Computed values

DFT-r2SCAN gives tetragonal Ca<sub>3</sub>Hg<sub>2</sub>In (space group P4/mmm) a L* value of 82, a CIE 1976 a* coordinate of 6, a CIELAB b* (+ yellow, − blue) of 7 and a CIELAB chroma C* of 9.
DFT-r2SCAN predicts that orthorhombic Ca<sub>4</sub>Pd<sub>3</sub>Si (space group Pmm2) has a L* value of 78, a CIE 1976 a* coordinate of -3, a CIELAB b* (+ yellow, − blue) of 6 and a CIELAB chroma C* of 6.
DFT-r2SCAN gives Ta2WFe (space group P4/mmm) a L* value of 80, a CIE 1976 a* coordinate of -1, a CIELAB b* (+ yellow, − blue) of 0.00 and a CIELAB chroma C* of 1.
DFT-r2SCAN predicts that orthorhombic Sr<sub>2</sub>Pt<sub>3</sub>Si<sub>5</sub> (space group Ibam) has a L* value of 74, a CIE 1976 a* coordinate of 3, a CIELAB b* (+ yellow, − blue) of 5 and a CIELAB chroma C* of 6.